Simulation summary

crystal	system	theory	remark	overall barrier to travel 10 Å from the most stable position [eV]
interstitial Rh in Si-rich a-SiN:H (13 at.% H)	charge +1, mean over cells	r2SCAN	not checked against measurements; the glass is a bond-switching model; a lower path may be missing; the glass settles at the lowest site, which raises the barrier	3.24
an extra Bi atom in porous organosilicate glass (SiCOH) with two methyl groups to three Si	charge 0, mean over cells	r2SCAN	not checked against measurements; the glass is a bond-switching model	0.16
interstitial Co in OH-containing a-SiO$_2$ at one OH group per six Si	charge 0, mean over cells	r2SCAN	not checked against measurements; the glass is a bond-switching model; a saddle is unconfirmed; a lower path may be missing	2.20
an extra Co atom in amorphous AlN	charge 0, mean over cells	HSE06 on r2SCAN geometries	not checked against measurements; a learned potential made the glass; a lower path may be missing	2.60
interstitial Mo in amorphous Sc$_2$O$_3$	charge 0, mean over cells	DD-PBE0 on r2SCAN geometries	not checked against measurements; a learned potential made the glass; a lower path may be missing	2.49
interstitial Mo in amorphous Y$_2$O$_3$	charge +3, mean over cells	HSE06 on r2SCAN geometries	not checked against measurements; a learned potential made the glass; a lower path may be missing; the glass settles at the lowest site, which raises the barrier	4.60
an extra Ti atom in amorphous Si4O5N2	charge 0, mean over cells	DD-PBE0 on r2SCAN geometries	not checked against measurements; a learned potential made the glass; an electronic state is unsure	2.98